Calculated properties

Crystal & Symmetry & Case & Functional & Ionization potential (IP) [eV] \\
\hline
MoO$_2$Cl$_2$ & No. 9 & two-dimensional crystal, 2 layers & HSE & 8.96 \\
SrO$_2$ & No. 63 & (100) surface, 7.7 Å film & HSE12 & 5.41 \\